SrBi2O4 in C2/m | r²SCAN+rVV10 | net moment 0.00 μB per atom
Fe5 Ni2 in I4/mmm | r2SCAN meta-GGA (remark: the magnetic order is undecided) | net moment 2.16 μB per atom
Mg2 S1 Se1 in R3m | r²SCAN+rVV10 | net moment 0.00 μB per atom
distrontium cerate in Pbam | r²SCAN+rVV10 | net moment 0.00 μB per atom
La2 Sc1 Si2 in P4/mbm | r2SCAN meta-GGA | net moment 0.00 μB per atom
As2 Ga2 O7 Sr1 in R32 | HSE06+D3 | net moment 0.00 μB per atom
silicon monosulfide in Cmc21 | r²SCAN+rVV10 | net moment 0.00 μB per atom
Al1 Rh5 Ti2 in Pbam | r2SCAN meta-GGA | net moment 0.00 μB per atom
AgSn2As3 in Cc | r2SCAN meta-GGA | net moment 0.00 μB per atom
Ca1 Pb3 Te4 in R-3m | r²SCAN+rVV10 | net moment 0.00 μB per atom
Cu1 Pr1 Se3 Sr1 in Pnma | r2SCAN meta-GGA (remark: 4f moments left out) | net moment 0.00 μB per atom
Al1 As2 Na3 in Ibam | r²SCAN+rVV10 | net moment 0.00 μB per atom
Fe3 Mn1 Ni6 in P21/m | r2SCAN meta-GGA | net moment 1.65 μB per atom
Ga6 O14 Sr5 in Cmc21 | r2SCAN meta-GGA | net moment 0.00 μB per atom
Ag3 Cd1 In1 in P21/m | r2SCAN meta-GGA | net moment 0.00 μB per atom
Ir6 O36 Re1 Sc17 in P1 | r2SCAN meta-GGA (remark: the magnetic order is undecided) | net moment 0.03 μB per atom
Ba1 N2 Zr1 in P4/nmm | DFT-LDA | net moment 0.00 μB per atom
Ra2V3O9 in Cc | r²SCAN+U | net moment 0.00 μB per atom
Cu1 La1 Pd1 in P-6m2 | r2SCAN meta-GGA | net moment 0.00 μB per atom
Sb1 Se4 Te1 in P2/m | r²SCAN+rVV10 | net moment 0.00 μB per atom
In1 S3 Si1 in P1 | r2SCAN meta-GGA | net moment 0.00 μB per atom
orthorhombic Ruddlesden–Popper La4310 in Cmce | r2SCAN meta-GGA (remark: the magnetic order is undecided) | net moment 0.24 μB per atom
Ca3 Cu12 Fe1 O48 Sn16 in Cm | HSE06 hybrid DFT (remark: the magnetic order is undecided) | net moment 0.10 μB per atom
Ba1 Mn2 O3 in Immm | HSE06 hybrid DFT | net moment 0.00 μB per atom